Simulation summary

a-TaTbO4/4H-SiC insulator-semiconductor interface
functional: r²SCAN
remark: a learned potential made the glass
gate insulator density ρ_ins: 7.81 g/cm^3
optical permittivity of the dielectric: 3.91

Hf2V2C3 (space group R-3m)
functional: r²SCAN
modulus of rigidity: 107 GPa
Young's modulus: 277 GPa

Zr3Ti3BeGe2 (space group P-62m)
functional: GGA-PBEsol
modulus of rigidity: 78 GPa
Young's modulus: 195 GPa

Ir(001) in contact with Zr-terminated SrZrO3(010)
functional: r2SCAN+rVV10
equilibrium interfacial distance d0: 2.07 angstrom

TiAl on GaAs(110)
functional: r2SCAN with HSE06 band edges
remark: this method failed a lab check: a barrier's change between two contacts on one III–V crystal; this method failed a lab check: a barrier's change between two nitrides or other such compounds on Si or Ge
n-SBH: 0.305 eV
p-SBH: 0.920 eV

In0.75Ga0.25As0.8125Sb0.1875/In0.1875Al0.8125As0.1875Sb0.8125, (001) orientation, at the in-plane lattice constant of InAs
functional: HSE06+SOC
conduction band offset (In0.1875Al0.8125As0.1875Sb0.8125 relative to In0.75Ga0.25As0.8125Sb0.1875): 1.28 eV
valence band offset (In0.75Ga0.25As0.8125Sb0.1875 relative to In0.1875Al0.8125As0.1875Sb0.8125): -0.0156 eV
calculated energy gap of In0.75Ga0.25As0.8125Sb0.1875: 0.164 eV
calculated energy gap of In0.1875Al0.8125As0.1875Sb0.8125: 1.42 eV

Zn2MnO3 (space group Pmc21), partner: Pt(111), face: (1 0 0)
functional: r²SCAN
r²SCAN adhesion energy per unit area on platinum (111): 2.26 J/m2

I41/a SrMoO4(001) on P-3m1 SrMg2As2(0001)
functional: r2SCAN+rVV10 with HSE06 band edges
valence band offset (SrMoO4 relative to SrMg2As2): -4.14 eV
conduction band offset (SrMoO4 relative to SrMg2As2): -0.818 eV

cubic BaSnO3(110)/cubic GaAs(110)
functional: r2SCAN+rVV10
W_sep: 1.40 J/m2
shortest interfacial contact distance: 1.94 angstrom
dipole potential step across the interface: -0.817 eV

P-3m1 La2O2S(01-11) on I4mm BaSrTi2O6(110) [perovskite (100)]
functional: r2SCAN+rVV10 with HSE06 band edges
valence band offset (La2O2S relative to BaSrTi2O6): 1.25 eV
conduction band offset (La2O2S relative to BaSrTi2O6): 2.03 eV

cubic BaF2(110)/orthorhombic La3TaO7(001)
functional: r2SCAN+rVV10
shortest interfacial contact distance: 2.04 angstrom

cubic Y2Ti2O7(110)/orthorhombic Y3TaO7(100) heterointerface
functional: r2SCAN+rVV10 with HSE06 band edges
valence band offset (Y2Ti2O7 relative to Y3TaO7): -0.732 eV
conduction band offset (Y2Ti2O7 relative to Y3TaO7): -1.30 eV